Calculations on Au_Al in α-Al2O3 (net spin 2 μB at charge 0 and 1 μB at charge -1) with r2SCAN yield a configuration-coordinate difference ΔQ between the q = 0 and q = -1 equilibrium geometries of 2.94 amu^½ Å and a maximum atomic displacement between charge states 0 and -1 of 0.18 Å.

With HSE06, we obtain for Ru_Ti in rutile TiO2 (charge +1, spin 3/2, about D2h symmetry, nucleus: Ti with 6 O at 1.93 to 2.02 Å, 3.59 Å from the atom with the most spin, mean of 4 alike) (remark: hardly checked against measurements for such a metal) a principal value of A(⁴⁷Ti) with the smallest magnitude of -0.57 MHz, a principal titanium-47 hyperfine parameter of intermediate magnitude of -0.59 MHz, a largest-magnitude principal value of the ⁴⁷Ti hyperfine tensor of -1.09 MHz and a core correction A_1c to the isotropic ⁴⁷Ti HFCC of 0.07 MHz.

With rev-vdW-DF2, we obtain for the reaction RuOF4* → RuF4* + O* on Ru(0001) precovered with 15.7 Zn per nm² (1.02 nm² cell) (remark: the barrier may be far too high, as the path may not begin at the reactant's lowest pose) a d(Ru–O) at the transition state for the bond being cleaved of 2.39 Å, a magnitude of the imaginary frequency at the transition state in the rigid-slab approximation of 245 cm^-1, a net Bader charge on the adsorbate in the activated complex of -2.43 e and a ZPE correction to the forward barrier of -0.02 eV.

With HSE06 on r2SCAN+rVV10 geometries, we obtain for charge-compensated Eu-doped tetragonal ZrO2 (P42/nmc) with Eu on 12.5% of cation sites and vacancies on 3.12% of O sites (stress-free, one quasi-random Zr28Eu4O62 cell) (remark: not checked against measurements; a more distorted form of the stress-free polar phase is lower; 4f levels left out) an energy of the highest filled state with respect to the polar Pca2_1 phase's, with the anions as the alignment reference of -0.05 eV and a ΔE_CBM vs polar Pca21 phase (anion alignment) of 0.49 eV.

With PBEsol, we obtain for perovskite BaZrO3:Sc,Nb (1 Sc_Zr + 1 Nb_Zr per 8 f.u.) (lowest arrangement found, stress-free, space group C2/m, pseudocubic axes a ≤ b ≤ c) (remark: the same calculation in PBEsol on the r2SCAN+rVV10 structure missed its lab check) an ε_∞,aa of 5.01, a high-frequency relative permittivity ε_∞ in the b direction of 5.04 and an optical-frequency dielectric constant for E ∥ c of 5.04.

With PBEsol ΔSCF on r2SCAN+rVV10 geometries, we obtain for a surface Cu atom (bonded to 2 H and 8 Cu; 0.1 Å above the adsorbate-free surface's top heavy atom) beside the adsorbed product of the step H2 → H* + H* (H2 dissociates at a bond to H) on clean Cu(100) (coverage 0.99 per nm²) (remark: the product may have lower forms) a Cu 2p3/2 BE (vs. E_F, one-point calibration to experiment) of 932.81 eV and a ΔE_B(Cu 2p3/2) relative to the substrate line of 0.00 eV.

Calculations on the band of the C-O stretch of O bonded to C and two W (the higher in wavenumber of 2 such; one mode per cell) at the reacting site after the step Mo(CO)6 → Mo(CO)5* + CO* on bare W(110) (1.1 nm² cell) with r2SCAN+rVV10 (remark: the product may have lower forms) yield an average length of the stretching bonds of 1.273 Å and a Cartesian interatomic force constant along the bond of 42.3 eV/Å².

Calculations on an O vacancy near the interface of amorphous Hf0.5Zr0.5O2 on amorphous SiO2 (0.3 Å into the amorphous Hf0.5Zr0.5O2 from interface 1) with HSE06 (remark: one site in one model; a lower structure may be missing; this method missed its lab check) yield a (+2/0) charge transition level above the VBM of amorphous Hf0.5Zr0.5O2 of 3.26 eV.

Calculations on H atom transfer from adsorbed CHCHNH to the Al-terminated NiAl(100) surface, leaving CHCHN* with r2SCAN+rVV10//rev-vdW-DF2 (remark: not checked against measurements) yield a reaction energy for separately adsorbed reactants and products of -0.18 eV.

Calculations on the etch step (*O)3Si(OH) + HF(g) + H2O(g) → (*O)3SiF + H2O(g) + H2O(g) (HF replacing OH, with H2O as the proton's relay) on silanol-terminated alpha-cristobalite SiO2 (101) surface, 4.9 OH nm⁻², all single silanols (1.63 nm² cell) with rev-vdW-DF2//r2SCAN+rVV10 (remark: r2SCAN+rVV10 missed its lab check on barriers; a lower path may exist) yield an E(TS) − E(adsorbed state) of 1.21 eV, a transition-state energy vs. reactants at infinite separation of -0.16 eV, a reverse reaction barrier with the products still adsorbed of 1.19 eV and a max_(i<j) (E_j − E_i) along the reaction path, including desorption of 1.21 eV.

Calculations on a C atom (bonded to 2 H, N and C; one of 6 alike) of intact adsorbed Ta(NtBu)(NEt2)3 on clean Ir(111) (coverage 0.63 per nm²) with PBEsol ΔSCF on r2SCAN+rVV10 geometries (remark: not checked against measurements) yield a core-level C 1s binding-energy shift (relative to C bonded to 2 H, N and C in gaseous Ta(NtBu)(NEt2)3, a mean over 6 such atoms, after adding the adsorbate-free surface's work function) of -0.33 eV.

With one-shot HSE06 on r2SCAN+rVV10 orbitals and geometries, we obtain for an M-phase (P21/c) HfO2 (001) film with 6 layers of metal ions and vacuum on both sides (2×1 cell, bare, doped with 2 Nd for Hf and 1 O vacancy per 53 Å² cell, dopants in the outermost cation layer) (remark: not checked against measurements; includes a lasting rearrangement of the host) a Nd doping energy relative to hexagonal Nd2O3 as reactant and monoclinic HfO2 as product of -0.577 eV per Nd.

With transition-state theory on RPBE, we obtain for a single Zn adatom on Ni(100) (remark: the same calculation in r2SCAN+rVV10 missed its lab check on barriers) a hopping rate per path in the easiest direction at 25 °C of 1.3e+06 s⁻¹, a hopping rate per path in the easiest direction at 100 °C of 2.6e+07 s⁻¹, a hopping rate per path in the easiest direction at 250 °C of 7.6e+08 s⁻¹ and a hopping rate per path in the easiest direction at 400 °C of 5e+09 s⁻¹.

With RPBE, we obtain for cubic MgAl2O4 (space group Fd-3m) (spinel structure, in shear on (111) along [11-2], other stresses relaxed) (remark: not checked against measurements; in r2SCAN an instability sets in before the peak) a critical engineering shear strain at the stress peak of 49 %.

Calculations on an In atom (with a share of the trapped electrons; neighbours O at 2.13, 2.15, 2.34 and 2.54 Å; nearest metal In at 2.93 Å; 1.7 Å from the defect) at an O vacancy holding one H (charge -1; as H on metal; the missing O was bonded to 3 In; nearest metals In at 1.7 Å, In at 1.9 Å, In at 2.3 Å, Zn at 3.0 Å and In at 3.8 Å) in amorphous InZnO_x (In/Zn = 5/1) with r2SCAN (remark: a learned potential made the glass; it may ionize in a larger cell; metals trap two of the electrons, and in HSE06 such forms are almost never as stable as charge +1) yield a sphere-projected s population difference for the same atom (defective minus defect-free) of 0.12.

Calculations on a single Cu adatom at a B step (with a triangular microfacet) of Ag(111) with transition-state theory on RPBE with r2SCAN+rVV10's prefactor (remark: the same calculation in r2SCAN+rVV10 missed its lab check on barriers) yield a hopping rate per path along the step edge, at its foot, at 25 °C of 1.8e+08 s⁻¹, a hopping rate per path along the step edge, at its foot, at 100 °C of 1.2e+09 s⁻¹, a hopping rate per path along the step edge, at its foot, at 250 °C of 1e+10 s⁻¹ and a hopping rate per path along the step edge, at its foot, at 400 °C of 3.3e+10 s⁻¹.